Formula & Space group & System & Theory & Remark & Fermi-contact hyperfine coupling a for silicon-29 [MHz] & A_dip(²⁹Si) (A∥ = A_iso + 2A_dip) [MHz] \\
\hline
diamond cubic Si & Fd-3m & Sb on Si's site next to a vacancy of Si, charge -2, spin 1/2, about D3d symmetry, nucleus: Si with 4 Si at 2.36 to 2.38 Å, 3.95 Å from the atom with the most spin, mean of 6 alike & PBEsol on HSE06 geometries & probably depends on the cell's size; sensitive to the k-mesh; rough, as it's sensitive to the k-mesh; the isotropic part lacks core polarization & -2.62 & -0.84 \\